Simulation summary

orthorhombic NbMoTe$_3$I in Pmmn by HSE06 -> calculated lowest direct bandgap 1.17 eV